V2MnSn3Si3 (C2); r2SCAN (remark: doubtful); magnetic moment per atom 0.13 μB/atom
RhMnNi₂Se₈ (C2/m); SOGGA11 (remark: not the ground state); magnetic moment per atom 0.22 μB/atom
VRh₂Ga (I4/mmm); HISS; magnetic moment per atom 0.36 μB/atom
TiBiSe₂ (P-6m2), (11-20)-oriented surface, 5.2 Å slab; PBEsol; magnetic moment per atom 0.00 μB/atom
MnIr₃ (P-6m2), (11-20)-oriented surface, 6.7 Å slab; LDA (remark: doubtful); magnetic moment per atom 0.42 μB/atom
Sc₂Co₃Al (P6₃/mmc), (10-10)-oriented surface, 13.0 Å slab; PBEsol (remark: doubtful: the cells may be in different spin or electronic states, so their differences needn't come from the stated change); magnetic moment per atom 0.11 μB/atom
BaMoF₆ (R-3m); r2SCAN; magnetic moment per atom 0.25 μB/atom
MnS2O6F2 (P-3); r²SCAN+D3(BJ); magnetic moment per atom 0.45 μB/atom